DFT results

With HISS, we obtain for substitutional strontium on the gallium site in wurtzite GaN (P6_3mc) (spin magnetic moments of 1 and 0 μB in charge states 0 and -1, respectively) (remark: this method missed its lab check) an acceptor ionization energy (0/1-) of 1.13 eV and a (0/1-) defect level below the bottom of the conduction band of 2.93 eV.
With rev-vdW-DF2 on r2SCAN+rVV10 geometries, we obtain for one Mo atom on free-standing monolayer 1H-MoS2 with a vacancy of one Mo and three of its S neighbours (cut from the upper face) (remark: not checked against measurements; a lower path may be missing; leaving the opening costs more) a ΔE‡ for downward passage through the sheet, relative to the landing site on the upper face of 1.28 eV and a crossing barrier from the lower face to the upper face, with the landed adatom as initial state of 1.69 eV.
With one-shot HSE06 on r2SCAN+rVV10 orbitals and geometries, we obtain for a free-standing (010) film of 6 cation layers cut from monoclinic (P21/c) ZrO2 (bare) (remark: not checked against measurements; the k-mesh can miss a band edge) an ionisation energy (mean of both faces) of 8.91 eV, a χ (mean of both faces) of 3.69 eV and a theoretical bandgap (counting any surface states) of 5.22 eV.
With rev-vdW-DF2, we obtain for CH3C(O)2N on the (111) surface of copper (remark: some starts fell apart, so it may be short-lived) a q_Bader(ads) of -1.81 e, a work function shift on adsorption at 1 adsorbate per 0.9 nm² of 0.01 eV and a highest harmonic vibrational frequency of the adsorbate of 3048 1/cm.
Calculations on an isolated neutral O–Ar atom pair (spin treatment: unrestricted, state: lowest found) with scalar-relativistic r2SCAN yield a ⟨S²⟩ at 0.35 Å of 2.00, a ⟨S²⟩ at 0.4 Å of 0.00, a ⟨S²⟩ at 0.45 Å of 0.00, a ⟨S²⟩ at 0.5 Å of 0.00, a ⟨S²⟩ at 0.6 Å of 0.00 and a ⟨S²⟩ at 0.7 Å of 0.00.
With PBE0-D3(BJ)//ωB97X-D3(BJ), we obtain for the gas-phase ligand exchange Cu(P(CH3)3)(acac) + AlH3 → CuH(P(CH3)3) + AlH2(acac) (acac: acetylacetonate) (remark: not checked against measurements) a TS enthalpy at 298 K relative to separated reactants (singlet pathway, step 2 of 2) of -165.7 kJ mol⁻¹.
With DFT-PBEsol, we obtain for a perovskite (SrHfO3)_8 cell with Y occupying 1 and Ta occupying 1 of the Hf positions (lowest arrangement found, stress-free, space group P-1, pseudocubic axes a ≤ b ≤ c, single domain at 0 K and fixed strain) (remark: not checked against measurements) a large-signal εr (E ∥ a, ±1 MV/cm) of 40.9, a field-induced polarization along a at 1 MV/cm of 3.53 μC cm⁻² and a Wst (1 MV/cm, E ∥ a) of 1.75 J/cm³.
With transition-state theory on HSE06-D3(BJ)//r2SCAN+rVV10, we obtain for the etch step (*Si)(*SiH)SiCl2 + Cl2(g) → (*SiH)SiCl3 + *SiCl (Cl2 breaking the Si-Si back bond; once the site has reacted with 1 HCl) on Si(110):H (1 H per top Si) (simulation cell of 1.25 nm²) (remark: r2SCAN+rVV10 missed its lab check on barriers; a lower path may exist) a log10 of the reaction rate per free site in s⁻¹ from the gas phase at 1 Torr and 25 °C of -15.9, a log10 of the reaction rate per free site in s⁻¹ from the gas phase at 1 Torr and 250 °C of -8.0, a log10 of the reaction rate per free site in s⁻¹ from the gas phase at 1 Torr and 600 °C of -3.6, a decadic logarithm of the barrier-crossing rate constant in s⁻¹ from the adsorbed state at 25 °C of -9.8, a decadic logarithm of the barrier-crossing rate constant in s⁻¹ from the adsorbed state at 250 °C of -0.5 and a decadic logarithm of the barrier-crossing rate constant in s⁻¹ from the adsorbed state at 600 °C of 4.5.